First-principles data

We ran r²SCAN on lanthanum palladium telluride (La$_{2}$PdTe) (R$\bar{3}$m) and found that its density of states N(E) averaged over approximately E$_{F}$ ± 0.2 eV is 0.604 states/eV per atom and its Fermi-surface average of v$_{F}$ is 2.721 10⁵ m/s.

We ran LDA on the Ca-Mg-Zn-Al compound CaMgZn$_{2}$Al (I$\bar{4}$m2) (+0.75% equibiaxial strain in (001)) and found that its density of states N(E) averaged over approximately E$_{F}$ ± 0.2 eV is 0.497 states/eV per atom.

We ran r2SCAN+SOC on titanium zinc germanide (TiZn$_{2}$Ge) (P4/mmm) and found that its density of states N(E) averaged over approximately E$_{F}$ ± 0.2 eV is 0.298 states/eV per atom and its Fermi-surface average of v$_{F}$ is 6.473 10⁵ m/s.

When AsCu$_{3}$O$_{2}$Se$_{2}$ (C2) is calculated with r2SCAN+D3(BJ)-ATM, the density of states N(E) averaged over approximately E$_{F}$ ± 0.2 eV is 0.578 states/eV per atom.